First-principles data

Q: What does HSE06 ΔSCF on r²SCAN+rVV10 geometries give for an N atom (in C9H24N3Zr; bonded to 2 C and Zr, and to Si of the surface) of reacted Zr(NEtMe)4 (split into C9H24N3Zr (on O and Si) and C3H8N (on Si)) on dried amorphous SiO2, with strained, exposed Si and 1.4 free OH per nm² (coverage 0.69 per nm²) (remark: its lab check passed, but had no case like this; one small patch, and a learned potential made the glass; the surface is metastable, as it has a lower form; other products may be lower)?
A: The binding energy Eb of the nitrogen 1s level with respect to the vacuum level of the surface without adsorbates (calibrated to one measured line) is 404.77 eV.

Task: estimate the rev-vdW-DF2 result for the band of the Si-Cl stretch of Cl bonded to Si (mixed with the motion of the slab's own bonds; 2 modes per cell) at the reacting site after the step SiH2Cl2(g) → SiH2Cl* + Cl* (at two bonded surface atoms (bare Si and bare Si)) on Si(110) surface with all other sites capped by H (slab model with a cell area of 1.3 nm²) (remark: not checked against measurements; the product may have lower forms).
Answer: infrared intensity I⊥ (per cell, field perpendicular to the surface plane) 34 km/mol